Simulation summary

rVV10 run on FeC2N2S2 [C2/m], +1.5% uniaxial strain along [100] (remark: not the ground state) finished: minimum optical phonon frequency ω_min at the Γ point (imaginary modes negative) = 120.7 1/cm
DFT (PBEsol) run on Ga3Al2N4Sb [R3m] finished: minimum optical phonon frequency ω_min at the Γ point (imaginary modes negative) = 32.21 1/cm
DFT (PBEsol) run on Fe3Ni4Ge [P4/mmm], at 8 GPa finished: minimum optical phonon frequency ω_min at the Γ point (imaginary modes negative) = 147.2 1/cm
MACE-MPA-0 (machine-learned potential) run on Ti5MoCo4 [P4/mmm], +1.5% biaxial strain in the (110) plane finished: minimum optical phonon frequency ω_min at the Γ point (imaginary modes negative) = 53.41 1/cm